rhombohedral Sc2OsB (R-3m, No. 166) by r2SCAN -> net magnetization 0.00 Bohr magnetons per atom